| crystal | space group | case | theory | remark | result |
|---|---|---|---|---|---|
| gas-phase ligand-exchange reaction WH(O)2Cl + AlH3 → WH2(O)2 + AlH2Cl | - | - | transition-state theory with Eckart tunneling on ωB97M-V//ωB97X-D3(BJ) | not checked against measurements; in ωB97M-V at 300 °C it's limited by collisions, so only an upper bound; overstated, as the saddle lies below the reactants; the pair may be trapped as a complex | log₁₀ of the rate coefficient in cm³ molecule⁻¹ s⁻¹ at 100 °C in the high-pressure limit -9.4; log₁₀ of the rate coefficient in cm³ molecule⁻¹ s⁻¹ at 200 °C in the high-pressure limit -9.3; log₁₀ of the rate coefficient in cm³ molecule⁻¹ s⁻¹ at 300 °C in the high-pressure limit -9.3; log₁₀ of the rate coefficient in cm³ molecule⁻¹ s⁻¹ at 400 °C in the high-pressure limit -9.3 |
| ZrCl$_2$* + H* → ZrCl* + HCl* on Al-terminated D0₂₃-ZrAl$_3$(110) | - | - | harmonic transition-state theory on r²SCAN+rVV10//rev-vdW-DF2 | the same calculation in rev-vdW-DF2 missed its lab check on barriers | log₁₀(k_−1/s⁻¹), reverse step, per site with θ = 1 for each reacting adsorbate, T = 300 °C 12.0 |
| bare NiSi(010), in the setting Pnma, whose b is the shortest axis | - | I atom (bonded to Si) of intact adsorbed SiI4, coverage 0.89 per nm² | r²SCAN on r²SCAN+rVV10 geometries | the thin slab distorts; the surface is metastable, as it has a lower form; partly dissociated, with a bond stretched by over 18%; at best metastable, as a reacted form is lower | ground-state QTAIM charge of I -0.45 e |
| CH$_3$O* on Al/Ru-terminated RuAl(110) | - | - | optB88-vdW//rev-vdW-DF2 | the same calculation in rev-vdW-DF2 missed its lab check | formation energy E$_f$ with respect to gaseous CH$_4$, H$_2$O and H$_2$ 0.04 eV |
| Zn$_2$SnO$_4$ (P$_{4122}$):Ce_Zn 12.5%, 3.1×10²¹ cm⁻³ | - | periodic array of neutral dopants, site beside 4 O, at the undoped r2SCAN lattice, no spin-orbit coupling | HSE06 on r²SCAN geometries | not checked against measurements | Fermi level position above the CBM 1.941 eV |
| Ta$_2$AlC | #194 | vacancy-mediated migration of Ni, on Al's site, paired with a vacancy of Al | RPBE on r²SCAN geometries | not checked against measurements; a lower path may be missing; activation energies built on it missed their lab check | activation energy for migration within the (001) plane 0.65 eV; energy of the highest solute–vacancy exchange transition state above the lowest-energy solute–vacancy pair 0.62 eV |
| ZrSi2 | Cmcm | Ti migration by the interstitial mechanism, axes c < a < b | r²SCAN | - | q$_{Bader}$(Ti) at the transition state 0.99 e; magnetic moment of Ti at the transition state 0 Bohr magnetons; relaxation volume at the saddle point 19.1 Å³; nearest titanium-silicon distance at the transition state 2.42 Å; nearest titanium-zirconium distance at the transition state 2.68 Å |
| GaN in the NaCl (B1) structure containing 33.3% calcium and 16.7% niobium on the metal sites | - | stress-free, one quasi-random Ga24Ca16Nb8N48 cell | r²SCAN+rVV10 | this method missed its lab check | relative energy with respect to the wurtzite phase 105.9 meV per formula unit |
| borophosphosilicate glass with three B and two P to 14 Si (modelled as Si28B6P4O75) | - | reaction P-O + HCl → P-Cl + H-O of one molecule with one P-O bond, at one 1.56 Å bond picked as typical, with the attacked P bonded to 4 O, and the leaving O to 1 P and 1 Si at an angle of 138° to the bond | PBE0-D3(BJ) on r²SCAN+rVV10 geometries | not checked against measurements; the glass is a bond-switching model | pre-reactive complex energy relative to the separated reactants (free molecule and empty glass) -0.40 eV |
| an extra O atom in amorphous W2N | - | in one cell, at the highest saddle of the easiest endless path, with nearby atoms W 1.96, W 2.03, W 2.05 Å away, without zero-point energy | PBEsol on rescaled r²SCAN geometries | not checked against measurements; a cell of the glass isn't fully settled; the settled glass's own saddles weren't calculated, which makes the barrier unsure; one hop may have a higher saddle; for H in metallic glasses such barriers are mostly above the measured ones; a learned potential made the glass | per-atom permeation barrier with respect to gaseous triplet O$_2$ -0.99 eV |
| non-crystalline In–Ga–Zn oxide with [In]:[Ga]:[Zn] = 2:1:3 | - | O atom (bonded to 2 In and 1 Zn; 3.49 Å from the defect) at an O vacancy holding one H (charge +1; as H on metal; the missing O was bonded to 3 In; nearest metals In at 2.1 Å, In at 2.2 Å, In at 2.6 Å, Ga at 2.7 Å and Ga at 3.2 Å) | LAK on r²SCAN geometries | such values missed their lab check; a learned potential made the glass | ¹⁷O quadrupole coupling constant (C_Q) 4.77 MHz |
| the reaction SiCl4* → SiCl3* + Cl* on Si-terminated tetragonal WSi2(112) precovered with 2.4 O per nm² | - | 1.24 nm² cell | r²SCAN+rVV10//rev-vdW-DF2 | the same calculation in rev-vdW-DF2 missed its lab check on clean surfaces' barriers; the layer has a lower arrangement that the search missed; counts from the reactant's rearranged layer; the top may be too high, as its layer is in a higher form than the reactant's; the clean surface's value is doubtful; it binds differently on the clean surface | coverage-induced shift of the transition-state energy from its clean-surface value, both relative to the gas phase 0.43 eV |
| rhombohedral LaAlO3 | R-3c | Ag on Al's site | HSE | less sure for a partly filled d or f shell; r2SCAN misplaces the host's 4f levels; a charge may not be stable; the host's gap may be too narrow | charge-state transition level (2+/1+) referenced to the VBM 0.98 eV; charge-state transition level (2+/1+) under the CBM 4.50 eV; charge-state transition level (1+/0) referenced to the VBM 1.21 eV; charge-state transition level (1+/0) under the CBM 4.27 eV |
| otherwise clean InAs(110) | - | reaction SiH3* → SiH2* + H* (decomposition of an adsorbed fragment; the group's H moves to a surface In atom that is two bonds from its site, and its Si atom bonds to a surface As atom that is bonded to its site) at two bonded surface atoms (In-SiH3 and As-H), 1.57 nm² cell | ωB97M-V//r²SCAN+rVV10 | not checked against measurements | reaction energy, E(products) − E(reactants) 0.86 eV; ΔE to the best-site product found 0.80 eV |
| Al(CH3)2Cp adsorbed on Al-terminated NiAl(100) | - | - | RPBE//rev-vdW-DF2 | the same calculation in rev-vdW-DF2 missed its lab check on binding energies; an adsorbate's ring lies on the surface, and has nearly left its metal | adsorption Gibbs free energy ΔG$_{ads}$(T, p) at T = 200 °C and p = 10 Pa, harmonic approximation 0.36 eV; adsorption Gibbs free energy ΔG$_{ads}$(T, p) at T = 300 °C and p = 10 Pa, harmonic approximation 0.69 eV; adsorption Gibbs free energy ΔG$_{ads}$(T, p) at T = 400 °C and p = 10 Pa, harmonic approximation 1.02 eV |
| bare (111)-oriented copper surface | - | C atom (in C2H6N; bonded to 3 H and N; one of 4 alike) of the adsorbed product of the step Ti(NMe2)3* → Ti(NMe2)2* + NMe2* (earlier: Ti(NMe2)4 dissociates at its bond to NMe2), coverage 1.14 per nm² | RPBE ΔSCF on r²SCAN+rVV10 geometries | its lab check passed, but had no case like this; the product may have lower forms | BE(C 1s) relative to the Fermi edge with single-line experimental calibration 285.16 eV |